{"formula": "amorphous InGaZnO4 of low density (4.75 g/cm³)", "case": "O atom (bonded to 2 Ga and 1 Zn; 2.84 Å from the defect) at an O vacancy holding two H (charge +2; as one H on metal and a hydroxyl; the missing O was bonded to 2 In and 1 Ga; nearest metals Ga at 1.7 Å, In at 2.0 Å, In at 2.4 Å, Ga at 3.3 Å and Zn at 3.8 Å)", "xc": "r²SCAN", "remark": "such values missed their lab check; a learned potential made the glass; the sign means little, as η is near 1", "¹⁷O quadrupole coupling constant (C_Q) [MHz]": -4.95, "electric-field-gradient (EFG) asymmetry η": 0.94}